Simulation summary

formula; symmetry; system; method; remark; result
HCHO(ads) → CH₂(ads) + O(ads) on Mo(110) at a PhEt precoverage of 1.7 nm⁻²; -; 1.75 nm² cell, PhEt: ethylbenzene; r2SCAN+rVV10//rev-vdW-DF2; "the same calculation in rev-vdW-DF2 missed its lab check on clean surfaces' barriers; the search may have missed a lower arrangement of the layer; the clean surface's cell may differ in width"; energy of the transition state less that on the clean surface, both relative to the gas 0.03 eV
amorphous InGaZnO₄ with 6.9 OH/nm²; -; "band of the bend of OH bonded to Ga and In (the lower in wavenumber of 2 such; one mode per cell) at the reacting site before the step O-AlCl2* + H2O → O-AlCl(OH)* + HCl (earlier: AlCl3 monomer binds at O-H and loses Cl as HCl), lateral cell size 1.2 nm²"; r2SCAN+rVV10; "not checked against measurements; one small patch, and a learned potential made the glass"; infrared intensity (per cell, field normal to the surface) 1.0 km/mol
wurtzite ZnO; P63mc; Se on O's site, in its lowest form at each charge; DD-r2SCAN; not checked against measurements; "lowest principal value of the elastic dipole (positive if it expands the crystal) (charge +1, Fermi level at the valence band top) 13.3 eV; middle principal value of the elastic dipole (positive if it expands the crystal) (charge +1, Fermi level at the valence band top) 18.7 eV; highest principal value of the elastic dipole (positive if it expands the crystal) (charge +1, Fermi level at the valence band top) 18.7 eV"
OH-terminated anatase TiO₂(001) (4.7 terminal OH nm⁻²); -; C atom (bonded to 2 H and 2 C) of intact adsorbed Si(nPr)Cl3, adsorbed at an areal density of 0.78/nm²; HSE06 ΔSCF on r2SCAN+rVV10 geometries; "its lab check passed, but had no case like this; the real surface's full reconstruction is left out"; core-level C 1s binding energy (from the vacuum level of the adsorbate-free surface, calibrated to one measured line) 289.99 eV
polar Pca2₁ phase of ZrO₂ with 6.25 cat.% La and Cl on 3.12% of anion sites; -; fully relaxed, one Zr₃₀La₂O₆₂Cl₂ SQS, uniform shift-across (SA) switching path through Pbcm, O passing through the cation planes; r2SCAN+rVV10; "this method missed its lab check; real films switch at far lower fields"; "intrinsic coercive field from the path's steepest slope (forward) 12.8 MV/cm; intrinsic coercive field from the path's steepest slope (backward) 11.0 MV/cm"
W on Ga's site with added H near the interface of amorphous SiO2 on β-Ga2O3(-201); -; 2.6 Å inside β-phase Ga₂O₃ from interface #1; DFT-HSE06; one site in one model; "net spin moment (charge state +2) 2 μB; largest Hirshfeld spin of one atom, on W (charge state +2) 1.52 μB"
monoclinic HfO₂; P2₁/c, no. 14; pair made of the nitrogen interstitial and a substitutional titanium impurity at the hafnium site, N↑ − N↓ equivalent to 0 μB at q = +3 and 1 μB at q = +2, higher-lying local minimum at q = +3; DFT-r2SCAN; such barriers missed their lab check, and real ones can be far lower; Marcus capture barrier (electron capture at charge +3) 1.75 eV
substitutional Co impurity at a lattice site 0.7 Å beneath the (10-10) surface of Ru; -; -; rev-vdW-DF2; "this method missed its lab check on pure metals; its moment differs between functionals, so its structure may too"; substitution energy (Co taken from ferromagnetic solid Co, Ru returned to solid Ru) 0.15 eV
amorphous In-Ga-Zn-O (In:Ga:Zn = 3:1:2); -; "In atom (bonded to 5 O; 3.59 Å from the defect) at an O vacancy with one H 2.1 Å away (charge -1; as H on metal; the missing O was bonded to 3 In; the metals nearest to the vacant site are In at 1.8 Å, In at 2.1 Å, In at 2.5 Å, In at 3.7 Å and In at 3.7 Å)"; DFT-r2SCAN; "not checked against measurements; a learned potential made the glass; the structure isn't a minimum in HSE06; it may ionize in a larger cell; metals trap two of the electrons, and in HSE06 such forms are almost never as stable as charge +1; without the cell's charged background, about 0.2 eV higher per unit of positive charge; with the core hole its sign may differ"; "initial-state In 1s binding-energy shift (relative to its element's mean in the defect-free film) -0.09 eV; initial-state In 1s binding-energy shift (relative to the same atom without the defect) -0.08 eV"
gaseous Zr(NMe2)2(O2CH); -; name: bis(dimethylamido)(formato)zirconium; ωB97M-V//ωB97X-D3(BJ); not checked against measurements; adiabatic ionization energy 5.20 eV
MgO; Fm-3m; interstitial Zn, neutral, 1e20 defects/cm³; PBEsol (partly with r2SCAN force constants) + T-matrix and Boltzmann transport; the same calculation in r2SCAN missed its lab check; "lattice thermal conductivity at 200 K 39.4 W/(m K); lattice thermal conductivity at 400 K 24.3 W/(m K); lattice thermal conductivity at 600 K 17.3 W/(m K)"
wurtzite GaN; P6₃mc, no. 186; pair made of the fluorine interstitial and a substitutional phosphorus impurity at the nitrogen site, N↑ − N↓ equivalent to 1 μB at q = +2 and 0 μB at q = +1, higher-lying local minimum at q = +1; DFT-HSE06; "it has rearranged away from the named sites; one charge is never the lowest (negative U); such values missed their lab check"; "emission width at 0 K (electron capture at charge +2) 0.33 eV; emission width at 0 K (hole capture at charge +1) 0.40 eV"
bare Rh(111) surface; -; band of the antisymmetric C-H stretch of CH3 bonded to two Rh (one mode per cell) at the reacting site after the step OMe* → O* + CH3* (earlier: OMe is adsorbed alone), lateral cell size 1.0 nm²; rev-vdW-DF2; "such values missed their lab check in r2SCAN+rVV10; the product may have lower forms"; harmonic wavenumber 3007 cm-1
zinc-blende GaSb; F-43m, no. 216; substitutional cadmium impurity at the gallium site; DFT-HSE06; -; "distance from the Cd atom to its nearest neighbour, Sb (charge 0) 2.72 Å; displacement of the Cd atom from the lattice site (charge 0) 0.00 Å; distance from the Cd atom to its nearest neighbour, Sb (charge -1) 2.71 Å; displacement of the Cd atom from the lattice site (charge -1) 0.01 Å"
interstitial H in the subsurface of Al-terminated NiAl(100); -; areal hydrogen concentration 1.5 nm⁻², lowest-energy configuration with the atom in the first 2.15 Å below the surface; RPBE on rescaled rev-vdW-DF2 geometries; "the same calculation in rev-vdW-DF2 missed its lab check on pure metals; the clean slab may be magnetic"; absorption energy (H taken from gaseous ½ H2, negative if exothermic) 0.89 eV
Mg substituting for one Ni atom at a depth of 0.1 Å in Ni/Si-terminated NiSi(010); -; c > a > b cell setting; BEEF-vdW on rescaled rev-vdW-DF2 geometries; "the same calculation in rev-vdW-DF2 missed its lab check on pure metals; metastable, as a structure with a displaced host atom lies lower"; "substitution energy (Mg taken from solid Mg, Ni returned to ferromagnetic solid Ni) 0.19 eV; segregation energy (from the like site 5.0 Å deep, negative if this site is favored) -2.26 eV"
gaseous HfCl4(SMe2); -; name: tetrachloro(dimethyl sulfide)hafnium; binary-encounter-Bethe (BEB) theory on G0W0 levels//ωB97X-D3(BJ); not checked against measurements; "electron-impact ionization rate coefficient (Maxwellian electrons, kT = 2 eV) 5.4e-16 m³/s; electron-impact ionization rate coefficient (Maxwellian electrons, kT = 3 eV) 5.2e-15 m³/s; electron-impact ionization rate coefficient (Maxwellian electrons, kT = 5 eV) 3.7e-14 m³/s; electron-impact ionization rate coefficient (Maxwellian electrons, kT = 10 eV) 2e-13 m³/s"
TaBr adsorbed on Al-terminated Al₃Ta(110) precovered with 9.3 C per nm²; -; simulation cell of 1.4 nm² in the surface plane; rev-vdW-DF2; "the surface itself rearranges; an adsorbed state may be short-lived; the layer has a lower arrangement that the search missed; the search may have missed a lower arrangement of the layer; may include a further rebuilding of the surface"; "net Bader charge on the adsorbate 1.18 e; highest harmonic wavenumber of the adsorbate 248 cm-1"
Nb₄N₃; I4/mmm, no. 139; F bound to the Nb vacancy, lowest-energy Nb site, F coordinated by 5 Nb and 12 N; DFT-r2SCAN; -; "Bader charge of F -0.84 e; Bader volume of F 11.0 Å³"
5-layer stack of BN in Ab Bc Cb Ac Cb stacking; -; registry given bottom first, anions in caps; optB86b-vdW; "not checked against measurements; this method probably binds layers somewhat too strongly"; interlayer binding energy (per interface) 25.47 meV/Å²
gas-phase abstraction pathway from Sn(CH₃)₄ + Cl to Sn(CH₂)(CH₃)₃ + HCl; -; -; PW6B95-D3(BJ)//ωB97X-D3(BJ); -; reaction enthalpy at 298 K -1.5 kJ/mol
Pt; Fm-3m, no. 225; step edge parallel to [010] between (100) terraces, obtained from the unreconstructed stepped (501) surface with single-layer steps and 9.8 Å terraces; LDA on rescaled PBEsol geometries; the same calculation in r2SCAN+rVV10 missed its lab check; "step formation energy per period 268 meV; step formation energy per length 68.7 meV/Å"
OH-terminated α-cristobalite SiO₂(101) with 4.9 single Si-OH groups per nm²; -; "band of the Hf-Cl stretch of Cl bonded to Hf (mixed with the skeletal bend at Ge bonded to four O; the lower in wavenumber of 2 such; one mode per cell) at the reacting site after the step Ge-O-H* + HfCl4 → Ge-O-HfCl3* + HCl (earlier: GeCl4 binds at O-H and loses Cl as HCl, then H2O replaces the grafted group's Cl with OH, releasing HCl (three times)), lateral cell size 1.6 nm²"; r2SCAN+rVV10; "the product may have lower forms; less sure, as it couples to atoms that were held"; share of the named motion in the band 50 %
p(2×2)-reconstructed Si(100) slab (initially adsorbate-free, tilted dimers) with Br added at a surface density of 3.4 nm⁻²; -; recoil ejection of SiBr from the surface, SiBr group with 3 Si–Si bonds to the solid and its Si at 2.08 Å below the outermost atom, launched as a whole along the outward normal, 1.18 nm² surface cell, T = 0 K; r2SCAN molecular dynamics; "this method missed its lab check on differences between elements' cohesive energies; a weaker kick already tears the group apart; the threshold for a recoil of one of its atoms alone could be quite different"; "threshold recoil energy 16.8 eV; ratio of the threshold recoil energy to the frozen-atom removal energy 2.74"